formula; space group; theory; average distance from the Ag site to its 6 nearest neighbors [Å]
ordered AgGaSe₀.₂₅S₀.₂₅Te₁.₅; Pm, #6; PBEsol; 2.847
AgBiTe; C2/c; r²SCAN; 3.006
Ba4PtAg; C2/m; r²SCAN; 3.323